DFT results

unsupported ultrathin film of rutile-phase GeO₂ (P42/mnm) consisting of 8 cation planes parallel to (110), adsorbate-free
functional: one-shot HSE06 on r2SCAN+rVV10 orbitals and geometries
remark: not checked against measurements; the k-mesh can miss a band edge
EA (bulk band edge, mean of both faces): 5.69 eV

vacuum-separated Hf₀.₅Zr₀.₅O₂ (100) slab containing 6 cation planes and constructed from the non-centrosymmetric orthorhombic structure (space group Pca2_1), c-axis polarization, plane-by-plane Hf/Zr alternation, top and bottom each with 1 × (2 Cl in place of one O) per 26 Å² cell
functional: one-shot HSE06 on r2SCAN+rVV10 orbitals and geometries
remark: not checked against measurements; the k-mesh can miss a band edge
electron affinity of the P+ face measured from the bulk EC: 3.34 eV
depth of the bulk conduction band minimum below the vacuum level of the negative polar face: 3.89 eV

freestanding (110) film of cubic-phase CeO₂ (fluorite, space group Fm-3m) with a thickness of 8 cation layers, oxygen replaced with nitrogen on both faces, 1 × (3 out, 2 in) per face per 42 Å² cell
functional: one-shot HSE06 on r2SCAN+rVV10 orbitals and geometries
remark: not checked against measurements; one-shot gaps come out too wide in this compound; the k-mesh can miss a band edge
EA (average of both surfaces): 0.93 eV
calculated energy band gap (counting any surface states): 3.7 eV